| Crystal | Symmetry | Method | Remark | net spin moment [μ_B/atom] |
|---|---|---|---|---|
| Ga<sub>2</sub>Se<sub>5</sub> | P-1 | r2SCAN+D4 | - | 0.00 |
| NaMoO2(AsO4) | Pca21 | r2SCAN | - | 0.00 |
| Zr<sub>3</sub>Ru<sub>3</sub>Sb<sub>2</sub>As | P-62m | r2SCAN | - | 0.00 |
| PbReO<sub>4</sub>Cl | Pmn2<sub>1</sub> | r2SCAN+rVV10 | - | 0.00 |
| K<sub>2</sub>PtBr<sub>4</sub> | P4/mmm | r2SCAN | - | 0.00 |
| ScZrZn<sub>2</sub> | Fm-3m | PBEsol | - | 0.00 |
| SrCu<sub>2</sub> | P6/mmm | r2SCAN | - | 0.00 |
| TaNi<sub>2</sub> | I4/mmm | PBE | - | 0.00 |
| LiScZrAl3 | R-3m | r2SCAN | the magnetic order is undecided | 0.23 |
| V<sub>2</sub>OBr<sub>4</sub> | C2/m | r2SCAN+rVV10 | - | 0.57 |
| BiBO<sub>3</sub> | R3m | r2SCAN | - | 0.00 |
| Y<sub>2</sub>Nb<sub>3</sub>Ge<sub>4</sub> | P2<sub>1</sub>/c | r2SCAN | - | 0.00 |
| NaAg<sub>2</sub>BiCl<sub>6</sub> | R-3 | r2SCAN+rVV10 | - | 0.00 |
| Sr<sub>3</sub>Al<sub>4</sub>Ge<sub>4</sub> | Immm | r2SCAN | - | 0.00 |
| kieserite (MgSO<sub>4</sub>·H<sub>2</sub>O) | - | r2SCAN+rVV10 | - | 0.00 |
| ZrCu4In | F-43m | r2SCAN | - | 0.00 |
| Mg<sub>2</sub>ZnTeO<sub>6</sub> | P1 | PBE0 | - | 0.00 |
| AgNO<sub>3</sub> | P2<sub>1</sub>/m | r2SCAN+rVV10 | - | 0.00 |
| RbCaI<sub>3</sub> | R-3c | r2SCAN+rVV10 | - | 0.00 |
| Mg<sub>7</sub>Ge<sub>4</sub> | P-43m | r2SCAN | - | 0.00 |
| KBi(CO<sub>3</sub>)<sub>2</sub> | R-3 | r2SCAN | - | 0.00 |
| Rb<sub>2</sub>AuScI<sub>6</sub> | Fm-3m | r2SCAN+rVV10 | - | 0.00 |
| Ca<sub>2</sub>TiO<sub>4</sub> | P2<sub>1</sub>/c | r2SCAN | - | 0.00 |
| CoSeI | Pmmn | r2SCAN+rVV10 | the magnetic order is undecided | 0.03 |